DFT results

| Formula | Symmetry | System | Method | Remark | Result |
|---|---|---|---|---|---|
| cubic Fe₄TaZn | F4̄3m, #216 | - | r2SCAN | doubtful | cell volume per atom 12.7 A^3/atom |
| monoclinic Ba₂BrCINP | Pm, #6 | (2+2) SL | LDA | - | cell volume per atom 30.1 A^3/atom |
| K2Ga2O2TeS | Pmm2 | 3 + 3 superlattice | r2SCAN | - | density 3.691 g/cc; mean NN distance 2.235 Å; a 3.351 Å; unit-cell parameter b 3.991 Å; cell length c 41.32 Å; mean separation ⟨d⟩ between tellurium and its 2 closest neighbors 2.645 Å |
| Hf2TiN | Cmmm | - | PBEsol+DMFT | - | max. long-lived d moment (PM state) 0.178 μ_B; maximum equal-time d-shell moment 1.588 μ_B; effective mass enhancement 1.146 |
| V3Mo3Si2 | R32 | 1 + 1 superlattice | r2SCAN | - | cell volume per atom 13.6 A^3/atom |
| Zn2Cd2SeTe3 | R3m | 4 + 4 superlattice | PBEsol | - | ΔEf -0.41 eV per atom |
| ScCo3B2 | P6/mmm | - | PBEsol | - | ΔEf -0.61 eV per atom |
| monoclinic Fe₇Zr₂ | C2/m, #12 | - | PBEsol | - | mean separation ⟨d⟩ between zirconium and its 16 closest neighbors 2.878 Å |
| orthorhombic GeLu | Cmcm, #63 | - | PBEsol | - | ΔEf -0.87 eV per atom |
| orthorhombic Au₂Cu₃Zn₃ | Pmmn, #59 | (2+2) SL | BEEF-vdW | - | ΔEf -0.10 eV per atom |
| hexagonal AlMg₂Pd | P6₃/mmc, #194 | - | r2SCAN-L | - | computed band-gap energy 0.00 eV |
| CaCu2O3 | Pmmn | - | HSE06 | - | density of states within about 0.4 eV of the Fermi energy 0.200 states/eV per atom |
| cubic CuRuSc₂ | Fm3̄m, #225 | - | v2-sregTM | - | density of states within about 0.4 eV of the Fermi energy 0.542 states/eV per atom |
| Sc4Mn2Fe2Si3Ge | Pm | 2 + 2 superlattice | r2SCAN | - | density of states within about 0.4 eV of the Fermi energy 0.643 states/eV per atom; DOS spin polarization near EF -17.11 %; largest local magnetic moment (spin contribution) 3.526 μ_B |
| rhombohedral InSe₂Sm | R3̄m, #166 | - | HSE06 | - | net magnetization 1.39 μB per atom |
| PtAuIn3 | P2/c | 2 + 2 superlattice | r2SCAN | - | density 11.46 g/cc; mean NN distance 2.752 Å; a 5.751 Å; unit-cell parameter b 9.067 Å; cell length c 8.200 Å; cell angle beta (conventional cell) 92.99 degrees |